Calculated properties

bare Rh(111), reaction [C6H6N]* + Ru(tmm)(CO)3 → [C6H6N]Ru(tmm)(CO)2* + CO (Ru(tmm)(CO)3 = tricarbonyl(trimethylenemethane)ruthenium) at a full inhibitor layer of aniline (bound by aniline → C6H6N* + ½ H2; 3.0 per nm²), 0.99 nm² cell by r²SCAN+rVV10 (remark: an unconfirmed saddle; r2SCAN+rVV10's magnetism here may be an artefact) → reacting Ru-N distance at the transition state 2.82 Å, reacting Ru-C distance at the transition state 2.59 Å